B5N3As2 in R3m by GFN1-xTB (tight binding) => bulk modulus 229 GPa
rock-salt RbBr in Fm-3m, neutral hydrogen interstitial, 32-atom cell, Br-rich by PET-OMat-S (machine-learned potential) => formation energy 2.15 eV
NaCuMoN2 in P-4m2 by DFT (PBE) => density of states within about 0.4 eV of the Fermi level 0.529 states/eV per atom
TiVO4 in Cmmm, neutral hydrogen interstitial, 24-atom cell, from the pure elements by DFT (PBEsol) => formation energy -0.11 eV